Calculated properties

Within DFT-PBEsol, a neutral vacancy on the Pd sublattice (site 5 of 5) in TiPd<sub>14</sub>Sn (space group P4/mmm) (32-atom host supercell) is found to have a density of states within about 0.4 eV of the Fermi level of 0.987 states/eV per atom.
Within DFT-PBEsol, a neutral Pt antisite on the Y site in Y<sub>2</sub>Pt<sub>2</sub>Bi (space group P4/mbm) (30-atom host supercell) is found to have a density of states within about 0.4 eV of the Fermi level of 0.461 states/eV per atom.
A Bi substitutional on Mo in WMoS<sub>2</sub>Te<sub>2</sub> (space group P2<sub>1</sub>/m) (1 out of 4) was studied in vdW-DF3-opt2, where its density of states within about 0.4 eV of the Fermi level equals 0.389 states/eV per atom.
An In substitutional on Pd (4-fold site) in Sc<sub>2</sub>IrPd<sub>3</sub>Si<sub>4</sub> (space group C222) (1 out of 9) was studied in rev-vdW-DF2, where its density of states within about 0.4 eV of the Fermi level equals 0.447 states/eV per atom.
Within DFT-PBEsol, a neutral Ga-on-Ge antisite in Pt6GaGe (space group I-42m) (32-atom cell) is found to have a density of states within about 0.4 eV of the Fermi level of 0.482 states/eV per atom.
Within DFT-PBEsol, a Si substitutional on C in Nb<sub>3</sub>Mo<sub>3</sub>CN<sub>5</sub> (space group P3m1) (1 out of 4) is found to have a density of states within about 0.4 eV of the Fermi level of 0.435 states/eV per atom.
Within DFT-PBEsol, a Sn substitutional on Al in Ag<sub>7</sub>Al (space group Fm-3m) (1 out of 4) is found to have a density of states within about 0.4 eV of the Fermi level of 0.252 states/eV per atom.
Within optB88-vdW, MgSc2Ru4Al (space group P4/mmm) is found to have a density of states within about 0.4 eV of the Fermi level of 0.979 states/eV per atom.
Within DFT-r2SCAN, a neutral Al vacancy (2-fold site) in RuAl5 (space group I4/mcm) (24-atom cell) is found to have a density of states within about 0.4 eV of the Fermi level of 0.451 states/eV per atom.
Within r²SCAN+rVV10, TiFe<sub>6</sub>Sn<sub>6</sub> (space group P6/mmm) (remark: not the ground state) is found to have a density of states within about 0.4 eV of the Fermi level of 0.442 states/eV per atom, a spin polarisation near the Fermi level of -24.46 % and a largest spin moment on one atom of 2.660 μB.
Within DFT-r2SCAN, a Pd substitutional on Ni (site 1 of 4) in MgSc<sub>3</sub>Ni<sub>8</sub> (space group Cm) (1 out of 24) is found to have a density of states within about 0.4 eV of the Fermi level of 0.796 states/eV per atom.
RuNiSi (space group Pnma) was studied in DFT-HSE06, where its density of states within about 0.4 eV of the Fermi level equals 0.450 states/eV per atom.
Within DFT-HSE06, pentamagnesium digallide (Mg<sub>5</sub>Ga<sub>2</sub>) (space group C2/c) is found to have a density of states within about 0.4 eV of the Fermi level of 0.284 states/eV per atom.
A Ga substitutional on Zn (6-fold site) in Au<sub>6</sub>Zn<sub>8</sub>Sn (space group R-3) (1 out of 16) was studied in DFT-PBEsol (remark: doubtful), where its density of states within about 0.4 eV of the Fermi level equals 0.244 states/eV per atom.
Within SG4, Hf substituting for Y in MgYSc4 (space group P4/mmm) (1 in 4) is found to have a density of states within about 0.4 eV of the Fermi level of 1.587 states/eV per atom.
Within rev-vdW-DF2, GaSn2Sb (space group I-42d) is found to have a density of states within about 0.4 eV of the Fermi level of 0.099 states/eV per atom.
Within DFT-HSE06, a neutral vacancy on the Ni sublattice (10-fold site) in LaNb<sub>2</sub>Ni<sub>9</sub> (space group C2/m) (36-atom host supercell) is found to have a density of states within about 0.4 eV of the Fermi level of 0.685 states/eV per atom.
A neutral Si self-interstitial in SrLaSi<sub>3</sub> (space group Cmcm) (30-atom host supercell) was studied in r²SCAN+SOC, where its density of states within about 0.4 eV of the Fermi level equals 0.479 states/eV per atom.
Within DFT-r2SCAN, Sc<sub>9</sub>NbGe<sub>6</sub> (space group P1) (middle dopant–dopant configuration) (remark: doubtful: the average over energy may be far from the value at the Fermi level itself, and can even change the other way) is found to have a density of states within about 0.4 eV of the Fermi level of 0.600 states/eV per atom.
Within DFT-PBEsol, a sheet of WReS<sub>4</sub> is found to have a density of states within about 0.4 eV of the Fermi level of 0.404 states/eV per atom.
Within DFT-HSE06, a Na substitutional on vanadium in K2NiF4-type Sr<sub>2</sub>VO<sub>4</sub> (1 out of 5) is found to have a density of states within about 0.4 eV of the Fermi level of 0.051 states/eV per atom, a spin polarisation near the Fermi level of 96.54 %, a net spin moment of the cell of 1 μB and a largest spin moment on one atom of 0.222 μB.
Within DFT-r2SCAN, Lu<sub>3</sub>Sc<sub>3</sub>Se<sub>4</sub>S<sub>4</sub> (space group P-1) is found to have a density of states within about 0.4 eV of the Fermi level of 0.283 states/eV per atom and an energy of mixing from Sc3Se2S2 and Lu3Se2S2 in the C2/m structure of 4.489 meV/atom.
Within DFT-r2SCAN, a neutral Au antisite on the Ag site (next to 7 Ag, 2 Au and 2 Sn) in Au<sub>3</sub>Ag<sub>7</sub>Sn (space group P3m1) (33-atom host supercell) is found to have a density of states within about 0.4 eV of the Fermi level of 0.280 states/eV per atom.
Within r²SCAN+rVV10, a neutral Co vacancy (site 2 of 2) in Co3In2O8 (space group C2/m) (26-atom cell) is found to have a density of states within about 0.4 eV of the Fermi level of 0.261 states/eV per atom, a spin polarisation near the Fermi level of -89.45 %, a net spin moment of the cell of 5 μB and a largest spin moment on one atom of 0.931 μB.